Simulation summary

Task: estimate the r2SCAN+rVV10 result for HgZn2Se3 (Cc).
Answer: calculated bandgap 0.85 eV

Q: What does r2SCAN give for rhombohedral BiSc3B4O12 (R-3)?
A: The shear elastic modulus is 73 GPa and the modulus of elasticity in tension is 191 GPa.

Task: estimate the r2SCAN+rVV10 result for H at an interstitial site in tetragonal PbY4Sb3 (I4/mmm).
Answer: binding energy of a single interstitial H atom -0.11 eV, partial atomic volume of a single added H atom 1.6 Å³ and difference in total cell magnetic moment (with minus without one interstitial H atom) 0.00 μB

Q: What does r2SCAN give for tetragonal SnCaAs2 (I-42d)?
A: The magnetization M is 0.00 μB per atom.